Calculated properties

formula; space group; case; theory; remark; result
sulvanite-type copper vanadium telluride; P-43m, cubic; temperature: 300; Boltzmann equation in r²SCAN; -; "lattice thermal conductivity (κ_xx + κ_yy + κ_zz)/3 at 300 K (r2SCAN, BTE) 6.44 W/m-K; r2SCAN BTE phonon thermal conductivity κ_ph in the direction of poorest heat conduction at 300 K 6.44 W/m-K; lattice thermal conductivity anisotropy ratio κ_max/κ_min at 300 K (BTE, r2SCAN) 1.00; mean relative spectral width of the phonon modes at 300 K from Boltzmann transport theory at the r²SCAN level 0.80 %; Wigner coherence term as a fraction of the total lattice thermal conductivity at 300 K (r2SCAN, Boltzmann transport) 0.79 %"
Tl₂Ge₂O₅; Pbcn, orthorhombic; start: r²SCAN, carriers: holes; G0W0@r²SCAN; -; "single-shot GW effective mass of holes in the lightest direction 1.40 m_0; maximum directional hole effective mass (G₀W₀) 2.54 m_0; assured DOS mass m_d* for holes from G₀W₀ 1.50 m_0; p-type Fermi surface complexity factor N_v*K* from G0W0 0.8; assured hole complexity factor (G0W0) 0.8"
TiV2B2N; Pmmn; spin-orbit: if heavy; phonons alone in r²SCAN, at 300 K; -; "phonon-limited electrical resistivity at 300 K (r2SCAN, including any spin-orbit correction) 31.63 μΩ-cm; electron λ_mfp (300 K, r2SCAN, any SOC correction applied) 5.6 nm"
Rb₂Na₂Sn₂Sb₂BrCl; R3m, rhombohedral; -; HSE06+D3; -; calculated bandgap 1.69 eV
B₃ON₂F; Cm, monoclinic; -; r²SCAN+rVV10; -; "density ρ 2.31 g/cm3; decomposition energy ΔE_d (compound minus competing phases) 53 meV/atom; crystal binding energy relative to isolated atoms 6.55 eV/atom"
Tm₃Lu₅O₁₂; R-3, rhombohedral; -; DFT-HSE06; 4f moments left out; net magnetic moment μ 0.00 μB per atom
LaAgO₂; R-3m, rhombohedral; -; DFT-HSE06; -; cell volume per atom 19.4 Å3/atom
PdGeS₃; C2/m, monoclinic; -; the Bethe-Salpeter equation (on r²SCAN's bands); -; "BSE binding energy of the lowest singlet exciton 0.282 eV; energy spacing from the lowest singlet exciton (S_1) to the first nondark one 196 meV"